Simulation summary

## hydroxylated hexagonal La$_2$O$_3$(0001) with a surface OH concentration of 10.0 × 10¹⁴ cm⁻², surface O atom (bonded to 3 La, and to Hf of the adsorbate; 0.7 Å below the adsorbate-free surface's top heavy atom) beside intact adsorbed HfCl4, surface coverage 0.83 nm⁻²
r2SCAN on r2SCAN+rVV10 geometries results
remark: one of several forms of this termination; the surface is metastable, as it has a lower form; a bond of the surface opens
atoms-in-molecules (AIM) charge on O in the ground state: -1.32 e

## HfZrO4 [Pc], Ti on Hf's site next to Y on Zr's site, polar orthorhombic phase, Hf and Zr in alternate (001) planes, charge 0, spin 1/2, about C1 symmetry, nucleus: O with 2 Hf at 2.07 to 2.12 Å, 1 Zr at 2.21 Å and 1 Y at 3.02 Å, 2.78 Å from the atom with the most spin
HSE06 results
remark: a lower, rearranged state exists
¹⁷O A$_{iso}$: -4.73 MHz
anisotropic ¹⁷O hyperfine coupling constant b (A∥ = a + 2b): -4.52 MHz
electric quadrupole interaction constant eQV_zz/h of O-17: 0.96 MHz
η: 0.60
Voronoi spin population of the atom: 0.025 electrons
local s-channel spin population (PAW-sphere projection): 0.001 electrons

## reaction Sc(Me-amd)3* → Sc(CH3NC(CH3)NCH2)(Me-amd)2* + H* on Al/Sc-terminated Al3Sc(111) precovered with 3.4 C2H5 per nm², 2.03 nm² cell, Me-amd: N,N'-dimethylacetamidinate
rev-vdW-DF2 results
remark: this method missed its lab check on clean surfaces' barriers
activation barrier relative to the adsorbed reactant: 1.03 eV
TS energy vs. gas-phase reactant: -0.38 eV
difference in gas-referenced transition-state energy between the covered and clean surfaces (covered − clean): 1.31 eV

## m-HfO$_2$(001) on a-SiO$_2$, Si atom (bonded to 1 F at 1.67 Å and 2 O at 1.70 to 1.86 Å; bonded to the added F; 1.8 Å into the amorphous SiO2 from the interface) at an O vacancy with added 2 F (charge -2; 0.2 Å into the amorphous SiO2 from the interface) in a stack
HSE06 ΔSCF results
remark: atoms' shifts narrowly missed their lab check; one small model of the interface; atoms move off their sites; the frozen core made Si's shifts 12% too large in test molecules
Si 2p CLS vs. mean BE inside defect-free a-SiO$_2$: -3.56 eV

## F-substituted α-Ga$_2$O$_3$ (R-3c) ([F] = 1.3×10²¹ cm⁻³, 2.08% of O sites), periodic dopants in the neutral charge state, lattice vectors of the r2SCAN-relaxed undoped host, spin-orbit effects omitted
r²SCAN results
remark: not checked against measurements
dopant scattering strength for electrons 1.31 eV from the band edge at scattering vector 0.70 Å⁻¹, as rms matrix element times cell volume: 30 eV Å³

## gas-phase conversion of GeCl$_2$(OH)$_2$ to GeCl(OH)$_3$ via protonolysis by H$_2$O with release of HCl
PBE0-D3(BJ)//ωB97X-D3(BJ) results
298 K reaction enthalpy: 29.7 kJ/mol

## ZrO$_2$ (polar orthorhombic, No. 29) doped with Al on 3.12% of cation sites and H on 1.56% of anion sites, zero stress, one Zr$_{31}$AlO$_{63}$H special quasirandom structure (SQS)
HSE06 results
average clamped static dielectric constant: 24.8
κ along the long axis a (static, fixed strain): 20.7
static relative permittivity ε$_r$ along the b axis at constant strain: 26.7
polar-axis (c) static dielectric constant, strain-clamped: 26.8

## monoclinic HfO$_2$ [P2$_1$/c], defect pair of Si replacing Hf and Nb replacing Hf, total magnetic moment 2 μB for q = -1 and 1 μB for q = -2, metastable configuration at q = -2
HISS results
remark: the host also self-traps holes; such values missed their lab check
full width at half maximum of the emission band at 0 K for hole capture at charge -2: 0.52 eV

## (110) ZnF$_2$, reaction Zn* + N2H4(g) → Zn(N2H4)* at a top Zn atom (originally bonded to 5 F), surface area of 1.65 nm² per cell
RPBE//r2SCAN+rVV10 results
remark: not checked against measurements
reaction energy of ligand uptake: -1.21 eV

## (110) surface of iron with one adatom, reaction Fe* + 2 HCl(g) + 2 NH3(g) → FeCl2(NH3)2(g) + H2(g) at the added Fe atom (originally bonded to 4 Fe), surface area of 1.44 nm² per cell
RPBE//r2SCAN+rVV10 results
remark: not checked against measurements
net reaction energy per atom removed: -1.69 eV

## fluorinated anatase TiO$_2$(101) (F_term = 5.2 nm⁻², F_br = 5.2 nm⁻²) after exchanging 1.7 O nm⁻² for 2 F each, surface area of 1.16 nm² per cell
HSE06//r2SCAN+rVV10 results
remark: a rebuilt layer, which a real surface needn't reach
ΔE$_{vac}$ vs. the unmodified surface (referenced to the potential deep in the slab): 0.09 eV

## the reaction Al(CH3CH(CH2)CH3)I2* → AlI2* + CH3CH(CH2)CH3* on Al-terminated D023-ZrAl3(110)
harmonic transition-state theory on RPBE//rev-vdW-DF2 results
remark: no saddle, as the path falls straight to the products; a reactant or product has no intact minimum
lg(k$_{rev}$/s⁻¹) at 300 °C, site-normalised, unit coverages: 9.1

## SiHCl$_3$ adsorbed on Si-terminated CoSi$_2$(111) precovered with 5.4 Co per nm², in-plane cell area 1.12 nm²
rev-vdW-DF2 results
remark: it may split as it lands
adsorbate net charge from Bader charge analysis: -0.06 e
work function change upon adsorption, ΔΦ: -1.01 eV
highest harmonic wavenumber of the adsorbate: 2207 cm^-1

## single W adatom on the Ta_0.75Pt_0.25 top layer of Ta(110)
r2SCAN+rVV10 results
remark: the added element's arrangement is assumed
shortest interatomic distance to Pt at the equilibrium adsorption site (lowest in energy): 2.49 Å
z$_{ad}$ − z$_{top}$(clean) at the lowest-energy site: 1.35 Å
Bader charge in the most favourable adsorption site: -0.36 e
absolute Hirshfeld spin moment of the adatom at its most stable site: 0.00 μB

## 2H-MoTe2 [P63/mmc], interstitial Ag, with the pure elements as reservoirs
HSE06 results
remark: a lower state may be missing; not checked against measurements
midgap formation energy: 1.37 eV
stable charge state q at midgap E$_F$: 1 e
ΔE$_f$(q = +1) with the Fermi energy at the VBM: 0.77 eV
ΔE$_f$(q = 0) with the Fermi energy at the VBM: 1.82 eV

## amorphous oxide with a metal composition of In:Ga:Zn = 1:3:6, O atom (bonded to 1 Ga and 2 Zn; 3.60 Å from the defect) at an O vacancy (charge 0; the missing O was bonded to 1 Ga and 3 Zn; nearest metals Zn at 1.7 Å, Zn at 1.7 Å, Zn at 1.9 Å, Ga at 2.1 Å and Ga at 3.3 Å)
HSE06 on r2SCAN geometries results
remark: such values missed their lab check; a learned potential made the glass
nuclear quadrupole coupling constant C_Q of ¹⁷O: 4.60 MHz